Simulation summary

With DD-r2SCAN, we obtain for a Rh substitutional on Ga in GaAs (spin-polarized, total moment 0 μB at charge state +2 and 1 μB at charge state +1) (remark: such values missed their lab check) a classical (Franck-Condon) emission energy for radiative electron capture at charge +2 of 1.17 eV and a Franck-Condon photoionization energy for hole release from charge +2 of 0.18 eV.
Calculations on a W atom (in F5W; bonded to 5 F, and to O of the surface) of the adsorbed product of the step O-H* + WF6 → O-WF5* + HF on hydroxylated wurtzite ZnO(10-10) bearing terminal OH, bridging OH and H2O at 3.0, 3.0 and 3.0 per nm² respectively (adsorbate coverage of 0.75 per nm²) with r2SCAN ΔSCF on r2SCAN+rVV10 geometries (remark: not checked against measurements; the product may have lower forms; less sure, as electrons probably drifted into a level that the hole pulls down; less sure for a transition metal in a compound) yield a W 4f7/2 CLS relative to W coordinated to 6 F in an isolated WF6 molecule of -3.73 eV and a W 4f7/2 final-state shift (screening part only) vs. W bonded to 6 F in WF6(g) of -1.64 eV.
With PBEsol on HSE06 geometries, we obtain for the Mg-Zn pair (Mg_Al–Zn_Al) in α-Al2O3 (charge 0, spin 1, about C1 symmetry, nucleus: Al with 6 O at 1.83 to 2.01 Å, 1.84 Å from the atom with the most spin) (remark: the isotropic part lacks core polarization) a ²⁷Al isotropic hyperfine coupling constant of -8.87 MHz and a b(²⁷Al) = (A∥ − A_iso)/2 of 0.50 MHz.
Calculations on In on Hf's site next to Sc on Hf's site in monoclinic HfO2 (space group P21/c) (charge -1, spin 1/2, about C1 symmetry, nucleus: Hf with 7 O at 2.02 to 2.28 Å, 4.63 Å from the atom with the most spin) with HSE06 hybrid DFT (remark: a lower, rearranged state exists; the isotropic part lacks core polarization) yield a Hf-177 isotropic HFCC of 7.62 MHz and a ¹⁷⁷Hf dipolar HFC A_dip (A∥ = A_iso + 2A_dip) of 0.87 MHz.
Calculations on HfH(cyclo[CCHCHCHCH])Cp(NH) adsorbed on Hf/N-terminated HfN(100) with rev-vdW-DF2 yield a net charge of the adsorbed species by Bader analysis of -1.45 e, an adsorption-induced work function change at a coverage of one adsorbate per 1.54 nm² of 0.44 eV and a highest harmonic vibrational frequency of the adsorbate of 3449 cm⁻¹.
Calculations on an ordered monolayer of the thiol C11H25NS (R-SH → RS* + ½ H2, R = 11-aminoundecyl) on clean rhodium (111) surface (surface density 5.36 molecules per nm², 1 in each cell) with rev-vdW-DF2 yield a number of gauche dihedrals in the tail chains of 0 per cell, an average number of molecule–surface bonds of 3 per molecule and an average S–Rh bond length (molecule–surface) of 2.46 Å.
With LAK ΔSCF on r2SCAN geometries, we obtain for an O atom (of a hydroxyl; neighbours Zn at 1.96 Å (which has 4 O), Zn at 2.02 Å (4 O), Zn at 2.27 Å (4 O); H at 0.990 Å; 0.99 Å from the defect) at interstitial H (charge +1; as a hydroxyl; nearest metals Zn at 2.3 Å, Zn at 2.5 Å, Ga at 2.6 Å, Zn at 2.8 Å and Ga at 2.9 Å) in a-GaZnO (Ga:Zn = 1:2) (remark: a learned potential made the glass; includes a lasting rearrangement of the glass; without the cell's charged background, about 0.2 eV higher per unit of positive charge) an O 1s core-level shift (CLS) from the mean O binding energy in the pristine film of 1.05 eV.
Calculations on the aqueous cleavage of the Ge-Ge bond of Ge(OH)-Ge at a corner of a ten-atom cage cut from germanium and capped with H, as on a (111) face (a cluster model of germanium) by water (3 further explicit waters, in pure water, associative path) with LC-ωPBE-D3(BJ)/SMD//B3LYP-D4 (remark: this method missed its lab check; the change with temperature is unreliable; ωB97M-V's barriers for Ge and SiGe are far above those from measured etch rates) yield a log10 of the Eyring rate constant per bond (s⁻¹) in pure water at 80 °C of -12.0 and a log10 of the Eyring rate constant per bond (s⁻¹) in pure water at 160 °C of -9.0.
Calculations on a bilayer of GaSe-type GaInS2 (S-Ga-In-S from the bottom) on SnSe2 in AbC BccB stacking (atomic planes listed from the bottom, A/B/C for anions, layers strained to share one in-plane unit cell) with HSE06 on r2SCAN+rVV10 geometries (remark: not checked against measurements) yield a top of the valence band at 0.22 of the distance from Γ to M referred to the vacuum level above of -6.745 eV, a fraction of the VBM probability density in layer 1 from the bottom of 100 %, a fraction of the VBM probability density in layer 2 from the bottom of 0.00 %, an EC(M) − E_vac,top of -5.356 eV, a layer-resolved CBM weight (layer 1, numbered bottom to top) of 98 % and a layer-resolved CBM weight (layer 2, numbered bottom to top) of 2 %.
With r2SCAN with HSE06 band edges + a polaron self-interaction correction, we obtain for a Zn substitutional on Si in zircon (ZrSiO4) (remark: may be too deep; the host's gap may be too narrow; the carriers probably lie mostly on the host's atoms) a (-1/-2) level relative to the valence band maximum of 2.04 eV and a (-1/-2) level's depth below the conduction band minimum of 4.41 eV.
With DD-r2SCAN, we obtain for a Rh substitutional on Ge in tetragonal GeO2 (most stable configuration of each charge state) (remark: not checked against measurements) a relaxation volume for q = -1, EF at the VBM of 5.5 Å3, a defect relaxation volume in charge state -1 at EF = E_CBM of -2.9 Å3, a strain derivative of the defect formation energy, dE_f/dε, for biaxial tension in the (001) plane, q = -1, EF at the VBM of -85 meV/% and a dE_f/dε (uniaxial stress ∥ [100], tensile ε > 0, q = -1, EF = E_VBM) of -22 meV/%.
Calculations on Ti(CH3)2Cp2 adsorbed on Si/Ti-terminated C54-TiSi2(131) (axes a < b < c) with r2SCAN+rVV10//rev-vdW-DF2 (remark: the same calculation in rev-vdW-DF2 missed its lab check on binding energies) yield a harmonic free energy of adsorption at 10 Pa and 200 °C of -0.61 eV, a harmonic free energy of adsorption at 10 Pa and 300 °C of -0.32 eV and a harmonic free energy of adsorption at 10 Pa and 400 °C of -0.04 eV.
Calculations on the etch step (*O)2SiF2 + H(g) → (*O)SiHF2 + *O• (H• breaking the Si-O back bond, from the Si side; once the site has reacted with 1 HF) on OH-functionalized amorphous SiO2 at 4.1 OH/nm² (site with one Si initially coordinated to two F (1.57, 1.58 Å) and two O (1.60, 1.61 Å), cleavage of its 1.61 Å bond, 1.45 nm² surface cell) with r2SCAN+rVV10 (remark: its electronic state is in doubt; one patch of a glass that a learned potential made; one site of one small amorphous model; other bonds change too; the surface is metastable, as it has a lower form) yield a ZPE correction to ΔE_rxn (product relative to separated reactants) of 0.22 eV.
With HSE06-D3(BJ)//r2SCAN+rVV10, we obtain for the reaction Ti(OiPr)4 → Ti(OiPr)3* + OiPr* (dissociative adsorption) on m-ZrO2(-111) surface, adsorbate-free (in-plane supercell area of 1.33 nm²) (remark: r2SCAN+rVV10 missed its lab check on barriers; a higher saddle may lie on the way; the saddle covers only a later part of the step) a reaction barrier with respect to the adsorbed initial state of 0.56 eV and a barrier height measured from the separated reactants of -3.57 eV.
With r2SCAN meta-GGA, we obtain for the Be-vacancy pair (Be_Ga–V_As) in CuAu-I ordered InGaAs2 (In and Ga in alternate (001) planes (the real alloy is mostly random), charge 0, Cs symmetry, local vibrational mode: the 2nd highest of 3) a fractional contribution of the defect's beryllium atom to the kinetic energy of the mode of 0.93, a fractional contribution to the mode's kinetic energy from the larger contributor of 2 arsenic atoms 2.24 Å from the defect's beryllium of 0.03, a fraction of the mode's kinetic energy on an As atom 2.24 Å from the defect's Be (smaller fraction of 2 such atoms) of 0.03 and a vibration angle of the defect's Be atom with respect to the c-axis of 90 deg.
With HSE06 hybrid DFT, we obtain for a Pd substitutional on Ti in rutile TiO2 (spin-polarized, total moment 1 μB at charge state +1 and 0 μB at charge state 0) (remark: the same atoms are lower as another defect; depends on the cell's size; the host also self-traps holes; from an extrapolated curve; such barriers missed their lab check, and real ones can be far lower) a classical hole capture barrier at charge 0 from the configuration coordinate diagram of 0.11 eV and an activation barrier for capture of a hole at charge 0, Marcus model of 0.10 eV.
Calculations on the band of the bend of CH bonded to two C and Ru (the 3rd highest in wavenumber of 7 such; one mode per cell) at the reacting site after the step RuCp2 → C10H9Ru* + H* (RuCp2 dissociates at a C-H bond of a ring) on Ir(111), with a quarter layer of O in fcc hollows (2×2) (1.0 nm² cell) with DFT (PBEsol) (remark: not checked against measurements; the product may have lower forms) yield an infrared intensity per cell for polarization perpendicular to the surface of 0.0 km/mol.
With r2SCAN meta-GGA, we obtain for the N-N pair (N_i–N_i) in AlN (charge -2, Cs symmetry, local vibrational mode: the 2nd highest of 2, an asymmetric N-N-Al stretch) a harmonic wavenumber shift Δν for double ¹⁵N-for-¹⁴N substitution of the defect's two nitrogen atoms of -16.9 cm⁻¹ and a harmonic mode shift Δν on ¹⁵N labelling of one ¹⁴N site 1.54 Å away from the defect N of -13.0 cm⁻¹.
With PBEsol on HSE06 geometries, we obtain for B on Si's site next to Se on Si's site in diamond cubic Si (space group Fd-3m) (charge 0, spin 1/2, about Cs symmetry, nucleus: Si with 4 Si at 2.36 to 2.37 Å, 5.87 Å from the atom with the most spin, mean of 2 alike) (remark: probably depends on the cell's size; the isotropic part lacks core polarization) an isotropic hyperfine constant a(²⁹Si) of -16.0 MHz and an anisotropic part b of the silicon-29 hyperfine interaction (where A∥ = a + 2b) of -0.34 MHz.
With HSE06 on r2SCAN geometries, we obtain for an O atom (bonded to 1 In, 2 Ga and 1 Zn at 1.91 to 2.44 Å) in amorphous In-Ga-Zn-O (In:Ga:Zn = 1:2:1) (non-defective cell, melt-quench realization 6) (remark: such values missed their lab check; a learned potential made the glass) an electric quadrupole coupling constant C_Q of the O-17 nucleus of -3.76 MHz.
Calculations on wurtzite GaN co-doped with Be (16.7% of cation sites) and Si (16.7% of cation sites) (cell relaxed to zero stress, single Ga32Be8Si8N48 SQS, lowest-energy polarization inversion path found with no imposed uniformity, 48 f.u.) with r2SCAN+rVV10 (remark: not checked against measurements) yield a polarization reversal barrier of 104.0 meV per formula unit.
Calculations on wurtzite Al0.67Sc0.33N with As on 8.33% of the anion sites (stress-free, one quasi-random Al32Sc16N44As4 cell) with r2SCAN meta-GGA (remark: not checked against measurements) yield a lattice parameter a of 3.326 Å and a c-axis length of 5.136 Å.
With HSE06 hybrid DFT, we obtain for nitrogen vacancy (V_N) in the vicinity of the Si3N4/GaN(1-100) interface (3-coordinated site (all Si) in amorphous Si3N4, 1.3 Å away from interface 2) (remark: one site in one model; this method missed its lab check) an isotropic HFCC (29Si) of the atom with the largest spin population, charge state 0 of -276.7 MHz.
With r2SCAN meta-GGA, we obtain for a Zn atom (bonded to 4 O at 1.89 to 2.07 Å) in a-InZnO (In:Zn = 1:3) (non-defective cell, melt-quench realization 5) (remark: such values missed their lab check; a learned potential made the glass; the sign means little, as η is near 1) a zinc-67 quadrupolar coupling C_Q of 19.4 MHz and a quadrupolar asymmetry of 0.90.
Calculations on the Ca-Fe pair (Ca_Ga–Fe_Ga) in GaN (charge 0, spin 2, about Cs symmetry, nucleus: Ga with 4 N at 1.94 to 1.96 Å, 3.21 Å from the atom with the most spin, mean of 2 alike) with HSE06 hybrid DFT (remark: the isotropic part lacks core polarization) yield an A_iso(⁶⁹Ga) of 9.89 MHz and a ⁶⁹Ga anisotropic hyperfine parameter b (A∥ = a + 2b) of 1.48 MHz.
With B3LYP-D4/C-PCM with no outer waters, we obtain for Hf(C2H3O2)(OH)2(H2O)4⁺ (aq) (distorted dodecahedral, singlet, ligand bound by 2 carboxyl O; ligand, in any protonation state: acetate) a highest harmonic vibrational frequency of 3831 cm⁻¹.
With optB88-vdW//rev-vdW-DF2, we obtain for N2 adsorbed on Mo(110) precovered with 2.3 acac per nm² (1.75 nm² cell, acac: acetylacetonate) (remark: the same calculation in rev-vdW-DF2 missed its lab check on clean surfaces; the layer rearranges into a higher form than its reference, and a lower one may exist; the layer has a lower arrangement that the search missed; the clean surface's cell may differ in width) a ΔΔE_ads vs. clean surface (positive = weaker binding) of 0.39 eV.
With rev-vdW-DF2, we obtain for Co(Me-amd)2 adsorbed on Si-terminated CoSi2(111) precovered with 6.1 Co per nm² (1.49 nm² cell, Me-amd: N,N'-dimethylacetamidinate) a d_min(Co_ads-Co_surf) of 2.44 Å, a shortest interfacial Co–Si bond, adsorbate Co to surface Si of 2.48 Å, a shortest interfacial N–Co bond, adsorbate N to surface Co of 1.94 Å, a shortest interfacial C–Co bond, adsorbate C to surface Co of 2.04 Å, a longest Co-N bond length in the adsorbate of 2.02 Å and a longest C-N bond length in the adsorbate of 1.48 Å.
Calculations on the fluorine-on-oxygen substitutional defect in amorphous indium-gallium-zinc oxide (In:Ga:Zn molar ratio of 2:1:3) (per-site values, averaged) with HSE06 + transition-state theory with r2SCAN prefactors (remark: a learned potential made the glass; not checked against measurements; a lower hop is often missed; one hop doesn't show how mobile it is) yield a log10 of the lowest-barrier F jump rate, s⁻¹, charge state +1, T = 100 °C of -12.8, a log10 of the lowest-barrier F jump rate, s⁻¹, charge state +1, T = 250 °C of -5.6 and a log10 of the lowest-barrier F jump rate, s⁻¹, charge state +1, T = 400 °C of -1.6.
With r2SCAN meta-GGA, we obtain for an O atom (bonded to 1 In and 3 Ga; to 1 In and 2 Ga without the defect; 3.21 Å from the defect) at an O vacancy (charge +2; the missing O was bonded to 3 Ga; nearest metals Ga at 1.6 Å, Ga at 2.4 Å, Ga at 3.1 Å, In at 3.3 Å and Ga at 3.6 Å) in a-InGaO (In:Ga = 1:5) (remark: not checked against measurements; a learned potential made the glass; includes a lasting rearrangement of the glass; without the cell's charged background, about 0.2 eV higher per unit of positive charge; with the core hole its sign may differ) an initial-state O 1s core-level binding energy shift relative to the O average in the defect-free film of 0.34 eV and a ΔEB(O 1s, initial state) with respect to the same site in the defect-free cell of 0.07 eV.
With r2SCAN meta-GGA, we obtain for the SnS-type SiSe monolayer (with the polar displacement turned along the zigzag axis, on the polar form's lattice) (remark: not checked against measurements; the gap closes away from the polar form, so it's sensitive to the k-mesh; the gap closes, so it's sensitive to the k-mesh) an energy relative to the polar phase of 1217.06 meV per 4-atom cell.
Calculations on an O atom (neighbours Ga at 1.88 Å (which has 4 O), Zn at 1.93 Å (4 O), Zn at 2.09 Å (4 O), Zn at 2.10 Å (4 O); 1.54 Å from the defect) at an O vacancy (charge +2; the missing O was bonded to 1 Ga and 3 Zn; nearest metals Zn at 1.8 Å, Zn at 2.1 Å, Zn at 2.3 Å, Ga at 2.5 Å and Zn at 3.2 Å) in a-GaZnO (Ga:Zn = 1:5) with LAK on r2SCAN geometries (remark: such values missed their lab check; a learned potential made the glass) yield an electric quadrupole coupling constant C_Q of the O-17 nucleus of -2.99 MHz and a quadrupolar asymmetry of 0.34.